{"formula": "Pt3Fe3Co2", "sg": "P-4m2", "xc": "r2SCAN meta-GGA", "density of states within about 0.2 eV of the Fermi level [states/eV per atom]": 0.652, "spin polarisation near the Fermi level [%]": -56.13, "largest spin moment on one atom [μB]": 3.127}
{"formula": "hexagonal ScTe", "sg": "P63/mmc", "case": "+3% [11-20] uniaxial strain, lateral dimensions fixed", "xc": "DFT (PBEsol)", "density of states within about 0.2 eV of the Fermi level [states/eV per atom]": 0.539, "energy relative to the unstrained cell [meV/atom]": 6.164, "uniaxial stress, positive in tension [GPa]": 2.731}
{"formula": "C15 HfNi2", "sg": "Fd-3m", "xc": "DFT-LDA", "density of states within about 0.2 eV of the Fermi level [states/eV per atom]": 0.663}
{"formula": "trigonal TiMoS3Se", "sg": "P3m1", "xc": "DFT (PBE)", "remark": "doubtful", "density of states within about 0.2 eV of the Fermi level [states/eV per atom]": 0.243}
{"formula": "monoclinic Mg3CuO4", "sg": "C2/m", "xc": "DFT (PBEsol)", "density of states within about 0.2 eV of the Fermi level [states/eV per atom]": 0.403, "spin polarisation near the Fermi level [%]": -99.68, "largest spin moment on one atom [μB]": 0.593}
{"formula": "NiZnSe2", "sg": "R-3m", "case": "-2.4% biaxial strain in the (0001) plane", "xc": "DFT (PBE)", "density of states within about 0.2 eV of the Fermi level [states/eV per atom]": 0.576, "mean Fermi velocity [10⁵ m/s]": 5.192, "energy relative to the unstrained cell [meV/atom]": 8.346, "mean in-plane stress, positive in tension [GPa]": -3.332}
{"formula": "tetragonal Al2NP", "sg": "P-4m2", "xc": "DFT (PBEsol)", "density of states within about 0.2 eV of the Fermi level [states/eV per atom]": 0.103}
{"formula": "tetragonal Hg5S2SeTe2", "sg": "I4mm", "xc": "MS2", "density of states within about 0.2 eV of the Fermi level [states/eV per atom]": 0.459}